Simulation summary

crystal & symmetry & case & method & result \\
\hline
LiGaTeS & I212121 & - & AMSET without the carriers' screening of phonons (r2SCAN's bands fitted to HSE06's, with spin-orbit coupling) & AMSET electron drift mobility at T = 600 K 30 cm²/Vs; (S²σ)_max (n-type, T = 600 K, AMSET) 9.7 μW/(cm K²); Seebeck coefficient calculated with AMSET at 600 K and an electron concentration of 10¹⁹ cm⁻³ -343 μV K⁻¹; peak n-type ZT at 600 K with an assumed lattice thermal conductivity 0.43; electron mobility μe at 600 K along the second-highest-mobility axis (AMSET) 30 cm²/Vs; electron POP scattering rate at 600 K (undoped crystal) 115.3 per ps \\
ZnCu₂SiTeSe₃ & #1 & temperature: 600, bands: hse06, carriers: electrons, doping: 19 & AMSET without the carriers' screening of phonons (r2SCAN's bands fitted to HSE06's, with spin-orbit coupling) & AMSET electron drift mobility at T = 600 K 237 cm²/Vs; electron mobility μe at 600 K along the second-highest-mobility axis (AMSET) 238 cm²/Vs; polar optical phonon (POP) fraction of intrinsic electron scattering at 600 K 91 %; electron POP scattering rate at 600 K (undoped crystal) 31.6 per ps; AMSET-calculated mobility at 600 K for an electron concentration of 10¹⁹ cm⁻³ 136 cm²/Vs; σ (AMSET, ne = 10¹⁹ cm⁻³, T = 600 K) 218 S/cm \\